DFT results

| Compound | System | Method | Remark | (+2/0) charge transition level above the VBM of amorphous InGaZn4O7 [eV] |
|---|---|---|---|---|
| missing O atom near the interface of amorphous Al2O3 with amorphous InGaZn4O7 | d_int = 2.2 Å (in a-InGaZn4O7, from interface #1) | HISS | one site in one model; the glass itself may hold the carrier; a lower structure may be missing; the same calculation in HSE06 missed its lab check | 2.55 |
| missing O atom near the interface of amorphous HfO2 with amorphous InGaZn4O7 | site with 1 Ga and 3 Zn neighbors in amorphous InGaZn4O7, 2.9 Å away from interface 2 | r2SCAN | one site in one model; one charge is only metastable; the glass itself may hold the carrier; a lower structure may be missing; the same calculation in HSE06 missed its lab check | 2.06 |